Simulation summary

crystal  space group  system  method  remark  result
Fe5Mn2Cr  I4/mmm  -  r2SCAN + SOC  -  Cr orbital moment for magnetization along the c axis -0.017 μB; Mn orbital moment for magnetization along the c axis 0.009 μB; Cr orbital moment for magnetization along the a axis -0.018 μB; Mn orbital moment for magnetization along the a axis 0.006 μB
Ga3AuMg4  P4/mmm  -  DFT-r2SCAN  -  magnitude of the Au quadrupole coupling constant 35.6 MHz; max. NQR freq. (Au) 17.8 MHz
Pt4WV  P4/mmm  -  DFT-r2SCAN  The state that began with all its spins parallel has lost its moments, and lies 68 meV per spin above this order in r2SCAN, which is far less than parallel spins do in the model. So its spins don't follow the model, and none of these values can be relied on  Néel temperature T_N 406 K; max. magnon speed 110 km s⁻¹
FeMn3O8  P63mc  -  r2SCAN + SOC  -  Mn orbital moment for magnetization along the c axis -0.013 μB; Fe orbital moment for magnetization along the c axis 0.010 μB; Mn orbital moment for magnetization along the a axis -0.012 μB; Fe orbital moment for magnetization along the a axis 0.013 μB
Sn2MnZr3Hf3  P-62m  -  DFT-r2SCAN  -  A^U 0.85
CoFeCaSi2  I-4m2  -  r2SCAN + SOC  -  orbital moment μ_L of Fe for b-axis magnetisation 0.064 μB; m_L(Fe) with the spin axis along [1 0 −0.03] 0.056 μB; m_L(Co) with the spin axis along [1 0 −0.03] 0.004 μB
Zr(SeO3)2 (zirconium selenite)  P21/c  at 300 K  DFT-r2SCAN  -  phonon frequency below which 50% of the heat is carried 51 cm⁻¹; phonon frequency below which 90% of the heat is carried 277 cm⁻¹
MnSbO  P4/nmm  -  DFT-r2SCAN  -  paramagnetic Curie temperature θ_p 81 K; max. magnon speed 16 km s⁻¹
orthorhombic TiB(001) deposited on cubic NdCd(100)  -  -  r2SCAN+rVV10  the work of separation and contact potential missed their lab checks  work function difference (film minus the substrate) 0.14 eV
Ni2PtAu  P4/mmm  -  r2SCAN + SOC  -  Ni orbital moment for magnetization along the c axis 0.036 μB; Pt orbital moment for magnetization along the c axis 0.112 μB; Ni orbital moment for magnetization along the a axis 0.023 μB; Pt orbital moment for magnetization along the a axis 0.124 μB
Zn2CuPt3Mg3  P-62m  -  DFT-r2SCAN  -  daylight transmittance of a 10 nm film 28 %
Y2Ba2O5  C2/m  La dopant on a Ba site (La(Ba)), in the growth that favours it most  r2SCAN with HSE06 band edges  further charges may be stable  formation energy at the VBM for charge state +1 -3.22 eV; formation energy at the VBM for charge state 0 1.09 eV
Hf4IrAs  P4/mcc  193Ir Mössbauer spectrum  DFT-r2SCAN  -  quadrupole splitting (QS) at the Ir site -3.22 mm/s; V_zz at the Ir nucleus -20.9 ×10²¹ V/m²; EFG asymmetry (Ir) 0.00
tetragonal NbP(101) deposited on hexagonal Sc5Si3(0001)  -  -  r2SCAN+rVV10  the work of separation and contact potential missed their lab checks  W_sep 2.95 J m-2; work function difference (film minus the substrate) 2.80 eV
ZnBe3O4  I-42m  -  DFT-r2SCAN  -  powder d_eff 0.12 pm/V; max. d_SHG (all polarizations parallel) 0.16 pm/V; Miller δ 0.010 pm/V
Zn2SrAs2  P-3m1  Fe dopant on a Zn site (Fe(Zn))  DFT-HSE06  -  (0/−) charge transition level above the VBM 1.04 eV; (0/−) charge transition level below the CBM 0.11 eV
Mo5C2  C2/c  -  DFT-r2SCAN  -  energy of the lowest plasmon mode 23.69 eV; hyperbolic spectral bandwidth Δ(ħω) 0.00 eV
Sc2CrMn3  P63/mmc  -  r2SCAN + SOC  -  MAE density 0.38 MJ/m³; magnetic anisotropy ΔE 0.062 meV per magnetic atom
V2O5  Fdd2  -  DFT-r2SCAN  -  effective mass of the electron polaron 5.9 m0
AuPa(PO4)2  C2/m  197Au Mössbauer spectrum  DFT-r2SCAN  -  quadrupole splitting (QS) at the Au site -3.58 mm/s; V_zz at the Au nucleus -33.2 ×10²¹ V/m²; EFG asymmetry (Au) 0.30
Na3NdB2O6  P21/c  -  DFT-r2SCAN  -  Fröhlich electron-phonon coupling parameter for holes 10.4
VFeNi2  P4/mmm  -  r2SCAN + SOC  -  MAE density -0.33 MJ/m³; magnetic anisotropy ΔE -0.047 meV per magnetic atom
In4AuS3  Pmmn  197Au Mössbauer resonance  r2SCAN+rVV10  -  quadrupole splitting (QS) at the Au site 2.56 mm/s; V_zz at the Au nucleus 21.7 ×10²¹ V/m²; EFG asymmetry (Au) 0.85
KNaTeO3·3H2O  P31c  -  DFT-r2SCAN  -  √⟨u²⟩ per Cartesian component for K at 0 K 0.064 angstrom; √⟨u²⟩ per Cartesian component for Na at 0 K 0.068 angstrom; √⟨u²⟩ per Cartesian component for H at 0 K 0.134 angstrom; √⟨u²⟩ per Cartesian component for Te at 0 K 0.040 angstrom; √⟨u²⟩ per Cartesian component for O at 0 K 0.073 angstrom